First-principles data

formula	space group	system	theory	result
Nb3Co2Cu	P-3m1	-1% uniaxial strain along [11-20]	PBEsol	volume 13.9 Å³ per atom
SrCu2Al9	P6/mmm	-	r2SCAN	density of states within about 0.4 eV of the Fermi level 0.387 states/eV per atom